w-BN, ε_biax = +2% in the (0001) plane; r2SCAN meta-GGA; lowest optical phonon at the zone centre (negative if imaginary) 484.4 cm⁻¹; mean electronic relative permittivity 4.496 [experiment: unstrained BN (cubic): electronic permittivity 4.5 (polycrystal, 298 K, hot-pressed compact of crystallites, infrared reflectivity oscillator analysis)]